DFT results

r²SCAN gives MgSc2CSb (space group P4/mmm) an absolute value of eQV_zz/h at the antimony nucleus of 69.2 MHz and a highest zero-field quadrupole resonance frequency of the Sb nuclei of 20.8 MHz.
r²SCAN predicts that Rh3In2Sb (space group Cmcm) has an absorption cross section per unit volume of a small sphere in water from 400 to 700 nm of 21 μm²/μm³ and an absorption cross section per unit volume of a small sphere in water from 700 to 1350 nm of 4.8 μm²/μm³.
r2SCAN+U predicts that CrScF6 (space group Fm-3m) has an EFG Vzz (Sc) of 0.00 ×10²¹ V/m², an EFG Vzz (Cr) of 0.00 ×10²¹ V/m², an EFG Vzz (F) of 10.6 ×10²¹ V/m² and a F-site field-gradient asymmetry parameter of 0.00.
r2SCAN+rVV10 predicts that CeRbTe2 (space group R-3m) has a largest spin magnetic moment in an atom-centered sphere of 1.04 μB.
r2SCAN shifted to the HSE06 gap predicts that α-dimagnesium diphosphate (space group P21/c) has a zero-frequency electronic refractive index of 1.60, a clamped-ion dielectric permittivity ε(∞) of 2.56, an index of refraction at 589 nm of 1.61, a Δn (long-wavelength limit) of 0.011, a birefringence Δn at 589 nm of 0.011 and an Abbe no. of 89. Experimentally, Mg2P2O7 (P21/c) has a refractive index of 1.604 (monoclinic, at 589 nm).
r²SCAN gives IrTl2F6 (space group P-3m1) an electron DOS mass mde of 14 m_0, a 300 K effective density of conduction-band states NC of 1.4e+21 cm^-3, an E(next same-spin CB) − E(lowest CB) of 2.24 eV, an effective hole mass of 20 m_0, a hole DOS effective mass of 24 m_0 and an effective density of states in the valence band at room temperature of 3e+21 cm^-3.
r2SCAN+rVV10 predicts that UBi (space group R-3m) has a 11 component of the elastic stiffness tensor in Voigt notation of 88.9 GPa, a 12 component of the elastic stiffness tensor in Voigt notation of 24.3 GPa, a 13 component of the elastic stiffness tensor in Voigt notation of 51.3 GPa, a 33 component of the elastic stiffness tensor in Voigt notation of 98.0 GPa, a 44 component of the elastic stiffness tensor in Voigt notation of 52.3 GPa and a 14 component of the elastic stiffness tensor in Voigt notation of -25.2 GPa.
r2SCAN+U predicts that iron titanium trioxide (space group P1) has a 24 component of the elastic stiffness tensor in Voigt notation of 8.2 GPa, a 25 component of the elastic stiffness tensor in Voigt notation of 4.8 GPa, a 26 component of the elastic stiffness tensor in Voigt notation of 3.1 GPa, a 34 component of the elastic stiffness tensor in Voigt notation of 4.6 GPa, a 35 component of the elastic stiffness tensor in Voigt notation of -3.6 GPa and a 36 component of the elastic stiffness tensor in Voigt notation of 2.0 GPa.
r2SCAN+rVV10 shifted to the HSE06 gap predicts that C8H8O3S (space group P21/c) has a zero-frequency electronic refractive index of 1.76, a clamped-ion dielectric permittivity ε(∞) of 3.11, an index of refraction at 589 nm of 1.81, a Δn (long-wavelength limit) of 0.217, a birefringence Δn at 589 nm of 0.250 and an Abbe no. of 23.
r²SCAN predicts that Ti5B2Te (space group I4/mcm) has a saturation magnetisation μ_0M_s of 0.062 T and a spin polarization P at the Fermi energy of -30 %.
r²SCAN predicts that Au4Pd3Ti2 (space group C2/m) has an absorption cross section per unit volume of a small sphere in water from 400 to 700 nm of 8.0 μm²/μm³ and an absorption cross section per unit volume of a small sphere in water from 700 to 1350 nm of 3.6 μm²/μm³.
r²SCAN predicts that YCo6Sn6 (space group Immm) has an Y 4d projected DOS at the Fermi level (states/eV per Y atom) of 0.42, a Co 3d projected DOS at the Fermi level (states/eV per Co atom) of 0.80, a Sn 5s projected DOS at the Fermi level (states/eV per Sn atom) of 0.037 and a Sn 5p projected DOS at the Fermi level (states/eV per Sn atom) of 0.16.
r2SCAN+rVV10 predicts that AlPdBa2 (space group R3m) has an absolute value of eQV_zz/h at the aluminum nucleus of 4.99 MHz and a highest zero-field quadrupole resonance frequency of the Al nuclei of 1.50 MHz.
r²SCAN predicts that AgBa2Tl2O6 (space group C2/m) has a wavelength of the reflectance dip of 730 nm and a reflectance at the local minimum of the reflection spectrum of 8 %.
r2SCAN+rVV10 predicts that Na2TcBr6 (space group P21/c) has a cell volume per atom of 27 Å³ per atom.
r2SCAN+U predicts that CoNa3O3 (space group P-1) has a number of electrons in occupied 3d states per Co atom of 6.9, a barycentre of the filled part of the Co 3d band referenced to the valence band edge Ev of -4.00 eV, a number of electrons in occupied 2p states per O atom of 5.2 and a barycentre of the filled part of the O 2p band referenced to the valence band edge Ev of -1.92 eV.
r2SCAN + SOC predicts that HgTlKSe2 (space group Pccm) has a spin-splitting energy ΔE (VB) of 0.00 meV, a valence-band spin-splitting constant of 0.00 eV Å, a CB spin splitting of 0.00 meV and a conduction-band spin-splitting constant α of 0.00 eV Å.
r²SCAN gives hexagonal Laves phase Ir2Mg a DOS at the Fermi level (SOC included) of 0.71 per eV per atom and an E_coh with spin-orbit coupling of 5.16 eV per atom.
r2SCAN+rVV10 gives NiSe2 (space group P-3m1) an Im ε_inter at ħω = 3 eV of 7.7 and an Im ε_inter at ħω = 5 eV of 4.6.
r²SCAN predicts that Fr4Pd(PO4)2 (space group P-1) has a hole mass mh at 4° off the b-axis of 19 m_0.
r2SCAN+rVV10 gives Hf3SbS8 (space group R-3m) a cell volume per atom of 23 Å³ per atom.
r2SCAN+rVV10 gives C13H17ClN4O3 (space group P-1) an electron DOS mass mde of 9.1 m_0, a 300 K effective density of conduction-band states NC of 6.8e+20 cm^-3, an energy difference between the first and second conduction bands of 0.05 eV, an effective hole mass of 4.6 m_0, a hole DOS effective mass of 5.4 m_0 and an effective density of states in the valence band at room temperature of 3.2e+20 cm^-3.
r2SCAN+U predicts that Al3FeSr2O8 (space group P21) has a 46 component of the elastic stiffness tensor in Voigt notation of 1.0 GPa.
r²SCAN predicts that Rb2PaTaO6 (space group P4mm) has a nearest-neighbour Ta–O distance of 1.82 Å, a nearest-neighbour Pa–O distance of 2.17 Å and a nearest-neighbour Rb–O distance of 2.96 Å.